Relaxed structures from a DFT study of the aqueous cleavage of the Si-Si bond of Si(OH)2-Si on an edge of a ten-atom cage cut from silicon and capped with H, as on a (100) face (a cluster model of silicon) by HF2⁻ with NH4⁺; 3 further explicit waters, its parts already together

They can include metastable forms and fragments. Learned potentials proposed many of the starting structures.

The reactants' complex (2 F, 27 H, 1 N, 5 O and 10 Si atoms, singlet), relaxed in B3LYP-D4 in a continuum of water:
45
pbc="F F F"
O -0.9 1.646 0.112
Si -0.174 0.172 -0.156
O -1.128 -0.801 -1.102
Si 1.778 0.618 -1.374
Si 2.847 -1.428 -1.793
Si 3.34 -2.502 0.236
Si 4.738 -1.113 1.513
Si 3.661 0.926 1.955
Si 3.166 1.994 -0.078
Si 1.685 0.503 3.152
Si 0.279 -0.891 1.895
Si 1.364 -2.919 1.435
F -4.437 -0.047 0.976
F -2.997 1.584 1.701
N -2.808 0.712 -2.876
O -3.049 -2.144 0.121
O -5.269 0.52 -1.507
O -1.522 3.151 -2.126
H -1.679 1.668 0.725
H -1.834 -1.349 -0.645
H 1.428 1.291 -2.659
H 1.967 -2.295 -2.625
H 4.11 -1.202 -2.55
H 4.038 -3.791 -0.041
H 6.008 -0.863 0.775
H 5.082 -1.787 2.797
H 4.559 1.798 2.768
H 4.434 2.28 -0.806
H 2.487 3.293 0.183
H 2.026 -0.139 4.453
H 0.988 1.786 3.448
H -0.99 -1.145 2.639
H 1.697 -3.631 2.7
H 0.465 -3.801 0.64
H -3.683 0.813 1.366
H -2.178 0.052 -2.379
H -2.418 1.671 -2.76
H -2.867 0.468 -3.869
H -3.756 0.665 -2.433
H -3.591 -1.415 0.512
H -2.717 -2.651 0.878
H -5.008 0.34 -0.572
H -5.772 1.347 -1.474
H -2.098 3.892 -1.882
H -1.277 2.724 -1.272

The products' complex (2 F, 27 H, 1 N, 5 O and 10 Si atoms, singlet), relaxed in B3LYP-D4 in a continuum of water:
45
pbc="F F F"
O -2.47 -0.531 -0.636
Si -2.084 0.995 -1.06
O -1.684 1.961 0.179
Si -0.492 1.105 -2.769
Si 0.736 3.074 -2.407
Si 2.509 2.78 -0.899
Si 3.948 1.2 -1.869
Si 2.891 -0.895 -1.888
Si 0.87 -0.789 -3.089
Si 2.641 -1.577 0.342
Si 1.188 -0.114 1.451
Si 1.914 2.111 1.275
F -2.585 -1.006 3.237
F -3.441 1.651 -1.701
N -1.116 -3.046 2.497
O -4.192 -1.083 1.237
O -1.214 -2.968 -0.315
O -1.801 1.394 2.739
H -3.17 -0.709 0.075
H -0.138 -0.292 0.82
H -1.264 1.265 -4.037
H 1.335 3.521 -3.697
H -0.188 4.147 -1.946
H 3.225 4.086 -0.782
H 5.219 1.103 -1.098
H 4.286 1.626 -3.256
H 3.756 -1.882 -2.6
H 0.073 -2.025 -2.854
H 1.241 -0.774 -4.533
H 2.11 -2.968 0.406
H 3.985 -1.571 0.986
H 1.064 -0.487 2.888
H 0.905 3.044 1.845
H 3.15 2.234 2.101
H -1.563 -2.071 -0.524
H -1.553 -3.914 2.82
H -4.87 -0.4 1.35
H -0.165 -3 2.877
H -1.079 -3.047 1.45
H -3.625 -1.043 2.064
H -1.686 -2.21 2.833
H -0.38 -3.038 -0.801
H -2.101 0.462 2.955
H -1.755 1.702 1.149
H -2.431 1.977 3.186

An intermediate (2 F, 27 H, 1 N, 5 O and 10 Si atoms, singlet), relaxed in B3LYP-D4 in a continuum of water:
45
pbc="F F F"
O -0.764 -1.033 -0.305
Si -0.237 0.6 -0.782
O -1.339 0.567 -2.112
Si -0.839 1.495 1.318
Si -0.338 -0.061 3
Si 1.933 -0.653 2.874
Si 3.209 1.284 3.241
Si 2.742 2.869 1.572
Si 0.459 3.405 1.724
Si 3.352 1.933 -0.496
Si 2.055 0.023 -0.911
Si 2.546 -1.529 0.781
F -3.935 -3.041 -1.491
F 0.199 2.259 -1.342
N -2.142 -1.86 -3.287
O 0.127 -3.1 -2.081
O -3.965 0.83 -1.195
O -3.297 -1.44 0.119
H -0.446 -1.759 -0.879
H -1.231 1.341 -2.688
H -2.287 1.862 1.412
H -1.188 -1.28 2.889
H -0.575 0.506 4.361
H 2.251 -1.649 3.943
H 2.898 1.852 4.584
H 4.662 0.945 3.231
H 3.562 4.092 1.828
H 0.125 4.506 0.777
H 0.224 3.941 3.099
H 3.204 2.943 -1.581
H 4.806 1.601 -0.417
H 2.453 -0.568 -2.228
H 1.845 -2.824 0.554
H 4.006 -1.837 0.835
H 1.041 -3.007 -2.392
H -2.932 -2.281 -2.759
H -3.65 -2.315 -0.717
H -1.3 -2.439 -3.114
H -2.358 -1.825 -4.288
H -1.937 -0.903 -2.921
H 0.082 -3.992 -1.702
H -3.999 1.628 -0.646
H -3.055 0.821 -1.572
H -2.294 -1.315 -0.001
H -3.673 -0.592 -0.235

An intermediate (2 F, 27 H, 1 N, 5 O and 10 Si atoms, singlet), relaxed in B3LYP-D4 in a continuum of water:
45
pbc="F F F"
O -2.371 -0.233 -1.316
Si -1.365 1.019 -1.044
O -1.047 1.231 0.561
Si 0.533 0.773 -2.372
Si 2.107 2.434 -1.819
Si 3.879 1.715 -0.46
Si 4.749 -0.224 -1.453
Si 3.206 -1.961 -1.145
Si 1.248 -1.477 -2.349
Si 2.714 -2.191 1.139
Si 1.495 -0.32 1.873
Si 3.212 1.283 1.751
F -3.617 -1.17 2.21
F -2.162 2.387 -1.419
N -1.537 -2.189 0.851
O -4.956 2.086 0.885
O -4.724 -0.47 -0.084
O -3.008 1.155 2.319
H -3.275 -0.304 -0.897
H -0.273 0.702 0.962
H 0.053 1.053 -3.759
H 2.67 2.944 -3.103
H 1.373 3.568 -1.187
H 4.912 2.796 -0.511
H 6.046 -0.59 -0.814
H 5.022 0.004 -2.902
H 3.758 -3.222 -1.73
H 0.12 -2.312 -1.846
H 1.456 -1.853 -3.777
H 1.914 -3.451 1.259
H 4.011 -2.492 1.828
H 1.525 -0.572 3.369
H 2.77 2.604 2.303
H 4.479 0.97 2.49
H -5.385 -1.071 -0.46
H -0.684 -1.668 1.127
H -4.652 2.743 0.239
H -1.736 -1.98 -0.137
H -1.379 -3.194 0.975
H -5.037 1.241 0.382
H -2.35 -1.86 1.436
H -4.438 -0.861 0.781
H -3.273 0.112 2.324
H -2.216 1.226 1.702
H -3.767 1.62 1.819

An intermediate (2 F, 27 H, 1 N, 5 O and 10 Si atoms, singlet), relaxed in B3LYP-D4 in a continuum of water:
45
pbc="F F F"
O -2.493 -0.808 -0.852
Si -1.944 0.722 -0.714
O -1.457 1.104 0.808
Si -0.406 1.167 -2.412
Si 0.871 3.081 -1.908
Si 3.019 2.694 -1.04
Si 4.047 0.993 -2.286
Si 2.871 -1.003 -1.916
Si 0.817 -0.749 -3.016
Si 2.701 -1.441 0.387
Si 1.566 0.23 1.594
Si 2.995 2.057 1.221
F -3.627 -1.116 3.135
F -3.235 1.7 -0.896
N -1.05 -2.096 2.343
O -4.482 -1.713 0.61
O -1.114 -3.14 -0.251
O -3.026 1.164 2.951
H -3.276 -1.122 -0.3
H -0.526 0.804 1.097
H -1.271 1.508 -3.582
H 1.013 3.842 -3.184
H 0.078 3.939 -0.981
H 3.778 3.968 -1.233
H 5.464 0.846 -1.844
H 4.072 1.326 -3.74
H 3.579 -2.12 -2.615
H -0.054 -1.945 -2.842
H 1.092 -0.623 -4.477
H 1.991 -2.757 0.492
H 4.108 -1.741 0.812
H 2.042 -0.157 2.984
H 2.548 3.261 1.99
H 4.436 1.882 1.594
H -1.504 -2.321 -0.63
H -0.612 -2.705 3.042
H -5.324 -1.264 0.435
H -0.485 -1.235 2.237
H -1.082 -2.578 1.41
H -4.273 -1.512 1.548
H -2.004 -1.837 2.653
H -0.213 -3.182 -0.606
H -3.385 -0.065 3.067
H -2.446 1.218 2.137
H -3.798 1.727 2.776
